Simulation summary

r2SCAN+rVV10 run on tetragonal YOBr (space group P4/nmm) finished: conduction-band density of states effective mass = 0.71 m_0, minimum directional electron effective mass = 0.54 m_0, electron effective mass in the heaviest direction = 1.27 m_0, energy separation to the next conduction band at the CBM = 0.37 eV, valence-band DOS effective mass = 1.77 m_0, m_h* along the lightest direction = 1.09 m_0
DFT-r2SCAN run on tetragonal MoGaGe₂ (space group P4₂/mnm) finished: net magnetization = 0.0 μ_B/atom
DFT-HSE06 run on cubic BiIrTe (space group P2₁3) finished: calculated smallest direct gap = 1.24 eV
r2SCAN+rVV10 run on tetragonal KMnSb (space group P4/nmm) finished: net magnetization = 0.0 μ_B/atom
DFT-r2SCAN run on Th2Au3N2 (space group I4/mmm) finished: volume per atom = 20 Å³/atom
DFT-r2SCAN run on rhombohedral ordered CaZr₀.₅Ti₀.₅O₃ (space group R3) finished: volume per atom = 12 Å³/atom
DFT-r2SCAN run on trigonal MgBe₂As₂ (space group P-3m1) (remark: without LO-TO splitting) finished: highest phonon wavenumber at q = 0 (without LO–TO splitting) = 486 cm⁻¹
a switching path (energies and Berry phases in r2SCAN+rVV10) run on orthorhombic K₂TiTe₂Se (space group Cmc2₁) finished: intrinsic coercive electric field E_c = 9.6 MV/cm
DFT-r2SCAN run on monoclinic TiWO₄ (space group C2/m) finished: volume per atom = 11 Å³/atom
DFT-r2SCAN run on Ti3InH (space group R-3m) finished: density = 5.94 g/cm³, energy of cohesion = 4.05 eV atom⁻¹, DOS(E_F) = 0.704 per eV per atom
r2SCAN+rVV10 run on TlBiS2 (space group R-3m) finished: net magnetization = 0.0 μ_B/atom
isotropic Eliashberg theory in PBEsol run on hexagonal ordered Ba₀.₇₅Sr₀.₂₅ (space group P6₃/mmc) finished: isotropic Migdal–Eliashberg critical temperature = 0.2 K
DFT-r2SCAN run on L21 Co₂MnSn finished: density = 9.19 g/cm³, energy of cohesion = 4.12 eV atom⁻¹, DOS(E_F) = 0.38 per eV per atom
DFT-HSE06 run on ThH2I2 (space group P-3m1) finished: calculated bandgap = 3.0 eV
r2SCAN+rVV10, averaged at 300 K run on Sr3Mn4Hg2P6 (space group C2/m) finished: average hole effective mass = 1.22 m_0
Boltzmann equation in PET-MAD, on a structure that the potential relaxed and DFT didn't run on orthorhombic ZnCrO₄ (space group Cmcm), temperature: 300 finished: average lattice thermal conductivity at 300 K from the Boltzmann transport equation with a machine-learned potential = 4.20 W m-1 K-1, lattice thermal conductivity (LTC) along the highest-LTC direction, MLFF-based BTE, 300 K = 5.58 W m-1 K-1, lowest directional lattice thermal conductivity at 300 K from the Boltzmann transport equation with a machine-learning interatomic potential = 3.32 W m-1 K-1, max/min LTC anisotropy at 300 K (MLIP-BTE) = 1.68, MLIP-BTE average κ_lat at 300 K with no isotope scattering = 4.25 W m-1 K-1, average phonon linewidth as a percentage of frequency at 300 K from a BTE calculation with a machine learning potential (MLP) = 3.4 %